Simulation summary

Al1 Co2 Si3 (space group Pn-3m) was studied in r²SCAN, where its longitudinal acoustic velocity (polycrystalline average) equals 7.505 km s⁻¹, its v$_t$ (polycrystal) equals 3.867 km s⁻¹ and its θ$_D$ from elastic constants equals 548.4 K. O6 Pb1 Sn1 Ti2 (space group I4mm) was studied in GGA-PBEsol, where its longitudinal acoustic velocity (polycrystalline average) equals 4.363 km s⁻¹, its v$_t$ (polycrystal) equals 2.459 km s⁻¹ and its θ$_D$ from elastic constants equals 346.9 K. Within GGA-PBEsol, ordered Mo$_{0.5}$W$_{0.5}$Pt$_4$ (space group P4/m) is found to have a longitudinal acoustic velocity (polycrystalline average) of 4.813 km s⁻¹, a v$_t$ (polycrystal) of 2.496 km s⁻¹ and a θ$_D$ from elastic constants of 337.4 K. Within GGA-PBEsol, ordered Hf$_{0.25}$Ti$_{0.75}$GaSb (space group I4mm) is found to have a longitudinal acoustic velocity (polycrystalline average) of 4.613 km s⁻¹, a v$_t$ (polycrystal) of 2.539 km s⁻¹ and a θ$_D$ from elastic constants of 314.6 K.